r2SCAN meta-GGA predicts that Cu2Ge2O5 (space group Cc) has a V/N of 15.7 Å3/atom.
r²SCAN+rVV10 gives AlMgOP (space group Pca2_1) a V/N of 15.6 Å3/atom.
r²SCAN+U gives Ba2O4V (space group I4/mmm) a V/N of 15.2 Å3/atom.
HSE06 hybrid DFT gives Ag26O34W7 (space group C2) a V/N of 19.1 Å3/atom.